Computed values

We ran DFT-HSE06 on O_i-Ti_Hf in o-hafnium oxide in Pca2_1 (most stable configuration of each charge state) (remark: not checked against measurements) and found that its (0/-2) CTL above the VBM is 2.44 eV, its ∂(ε(0/-2) − E_VBM)/∂P is 5 meV/GPa and its pressure coefficient of EC − ε(0/-2) is 4 meV/GPa.